DFT results

[r2SCAN+rVV10] HfS8V2Zr in P2/m, in the ferromagnetic phase: density of states within about 0.4 eV of the Fermi level = 0.395 states/eV per atom, spin polarisation near the Fermi level = 85.06 %, largest spin moment on one atom = 1.245 μB
[r2SCAN+D3(BJ)] WSTe in Pm, -2% uniaxial strain along [010]: density of states within about 0.4 eV of the Fermi level = 0.248 states/eV per atom, energy relative to the unstrained cell = 4.343 meV/atom, uniaxial stress, positive in tension = -3.065 GPa
[DFT (PBEsol)] N4TaTi2W in P3m1, uniaxial [0001] strain of +0.8%: density of states within about 0.4 eV of the Fermi level = 0.401 states/eV per atom, energy relative to the unstrained cell = 1.092 meV/atom, uniaxial stress, positive in tension = 4.894 GPa
[DFT (PBE)] WMoGeSi3 in P4mm: density of states within about 0.4 eV of the Fermi level = 0.155 states/eV per atom
[r2SCAN meta-GGA] W4GeSi7 in Amm2: density of states within about 0.4 eV of the Fermi level = 0.106 states/eV per atom
[LAK] rock-salt ZrN in Fm-3m: density of states within about 0.4 eV of the Fermi level = 0.301 states/eV per atom
[GFN1-xTB (tight binding)] MoS9W2 in Cmmm, external pressure of 4.5 GPa: density of states within about 0.4 eV of the Fermi level = 0.294 states/eV per atom
[r2SCAN meta-GGA] C3N4Ti7 in I4mm, biaxial ε_∥ = +3%, (001) plane: density of states within about 0.4 eV of the Fermi level = 0.337 states/eV per atom, energy relative to the unstrained cell = 31.06 meV/atom, mean in-plane stress, positive in tension = 16.08 GPa